DFT results

| crystal | space group | system | theory | remark | result |
|---|---|---|---|---|---|
| ScNbH$_2$ | Pmmm | +2.4% [100] uniaxial strain, lateral dimensions fixed | RPBE | - | electronic density of states near the Fermi level (within about 0.2 eV) 0.476 states/eV per atom |
| Ta$_3$SbO$_{10}$ | Pm | +0.75% strain applied along the [010] axis | GGA-PBE | - | unit-cell edge length a 3.878 angstrom; b 3.906 angstrom; lattice constant c 13.15 angstrom; mass density 6.875 g/cm3; mean NN distance 1.949 angstrom; distance from antimony to the closest atom in its first coordination shell 1.950 angstrom |
| Si$_5$C$_4$Ge | I$\bar{4}$ | biaxially strained by -0.5% in the (001) plane | PET-OMAD-S+D3(BJ) (machine-learned potential) | - | lowest ω$_{opt}$(Γ) (< 0 if imaginary) 229.8 1/cm |
| Mo$_2$S$_3$Te | Pmn2$_1$ | - | rev-vdW-DF2 | - | mean atomic volume 19.9 Å3/atom |
| FeCo$_2$PdB$_4$ | Pm | - | revPBE | doubtful | electronic density of states near the Fermi level (within about 0.2 eV) 0.228 states/eV per atom |
| WMoSe$_4$ | - | two-dimensional (2D) nanosheet | GGA-PBEsol | - | IP 5.26 eV |
| InB3N4 | Imm2 | at 3 GPa | PBE0@PBE | - | theoretical minimum direct band gap 3.081 eV |
| V$_2$SeTe$_3$ | P$\bar{3}$m1 | same cell size and shape as W$_2$SeTe$_3$ | GGA-PBE | - | electronic density of states near the Fermi level (within about 0.4 eV) 0.535 states/eV per atom; spin polarization ratio near the Fermi energy -22.18 %; highest spin moment of any atom 1.206 μB |
| AgInCl4 | C2/m, no. 12 | ε_biax = -1.5% in the (100) plane | HSE06 hybrid DFT | - | theoretical minimum direct band gap 2.808 eV |
| hexagonal GST-147 | - | +2% biaxial strain in (0001), no Poisson relaxation | rVV10 | doubtful | ΔE vs. the undeformed cell 7.416 meV per atom |
| RuAl2 | I4/mmm | -0.5% biaxial strain in the (001) plane | MACE-MPA-0 (machine-learned potential) | - | ΔE vs. the undeformed cell 0.703 meV per atom; average in-plane stress (σ$_{xx}$ + σ$_{yy}$)/2 (tensile > 0) -1.650 GPa |
| Ge5SSeTe3 | Cm | +3% axial strain along [010] at fixed cross-section | DFT-LDA | - | theoretical minimum direct band gap 0.474 eV |